First-principles data

Formula; Space group; Theory; Result
Li₂B₃O₄N; Cmc2₁; r2SCAN meta-GGA; magnetization M 0.00 Bohr magnetons per atom
CaSnC₂O₆; P2₁/c; r2SCAN+rVV10; volume 13.2 Å³ per atom